Calculated properties

[MS-B86bl] (100)-oriented SrSnS₂ surface (space group Pmn2₁), 10.4 Å thick film: electron affinity χ = 2.96 eV
[DFT (r2SCAN)] PtNiGe (space group P4/nmm), V_Ni⁰ defect, 24-site supercell: DOS within ~0.4 eV of EF = 0.216 states/eV per atom
[MACE-MPA-0 (machine-learned potential)] (110)-oriented HfZrAg surface (space group P4/mmm), 9.0 Å thick film: surface energy σ = 1.56 J/m^2
[DFT (r2SCAN)] Y2Pd6Sb3 (space group P-62m): lattice parameter a = 7.663 Å, lattice parameter c = 4.448 Å, density = 8.673 g/cm³, average nearest-neighbour interatomic distance = 2.668 Å, shortest interatomic contact = 2.546 Å